{"compound": "4H-silicon carbide", "system": "substitutional Be on the C site, 4H polytype, charge -1, spin 1/2, on the quasi-cubic site of C, about Cs symmetry, nucleus: Si with 4 C at 1.86 to 1.90 Å, 4.81 Å from the atom with the most spin, mean of 2 alike", "method": "DFT-HSE06", "Voronoi spin population of the atom [electrons]": 0.005, "s-projected spin magnetization within the atom's PAW sphere [electrons]": 0.001, "Np↑ − Np↓ in the atom's PAW sphere [electrons]": 0.003, "integrated d spin density inside the atomic PAW sphere [electrons]": 0.001}
{"compound": "m-hafnium oxide", "system": "substitutional Si on the Hf site paired with interstitial Cu, charge 0, spin 1/2, about C1 symmetry, nucleus: Cu with 5 O at 2.02 to 2.23 Å, 1 Si at 2.16 Å and 2 Hf at 2.71 to 2.81 Å, part of the defect and with the most spin", "method": "DFT-HSE06", "Voronoi spin population of the atom [electrons]": 0.385, "s-projected spin magnetization within the atom's PAW sphere [electrons]": 0.022, "Np↑ − Np↓ in the atom's PAW sphere [electrons]": 0.027, "integrated d spin density inside the atomic PAW sphere [electrons]": 0.291}
{"compound": "hexagonal lanthanum oxide", "space_group": "P-3m1", "system": "substitutional Al on the La site paired with substitutional Zr on the La site, charge 0, spin 1/2, about Cs symmetry, nucleus: La with 7 O at 2.37 to 2.78 Å, 6.43 Å from the atom with the most spin, mean of 2 alike", "method": "r2SCAN on HSE06 geometries", "remark": "this charge is never the stable one", "Voronoi spin population of the atom [electrons]": 0.002}
{"compound": "diamond cubic silicon", "space_group": "Fd-3m", "system": "B on a lattice site paired with Se on a lattice site, charge 0, spin 1/2, about Cs symmetry, nucleus: Si with 4 Si at 2.36 Å, 8.07 Å from the atom with the most spin, mean of 2 alike", "method": "DD-PBE0 on HSE06 geometries", "remark": "probably depends on the cell's size", "Voronoi spin population of the atom [electrons]": 0.005}